compound & symmetry & case & theory & remark & result \\
\hline
C2Cl4N3P & Cmcm & -1.5% biaxial strain in the (010) plane & r2SCAN+D3(BJ) & - & strain energy E$_{s}$ 0.589 meV per atom; ⟨σ$_{∥}$⟩ (tension positive) -0.355 GPa \\
η-Sn$_{4}$Au & Ccce, no. 68 & +3.6% uniaxial strain along [100], other dimensions held & r2SCAN meta-GGA & doubtful & strain energy E$_{s}$ 8.793 meV per atom \\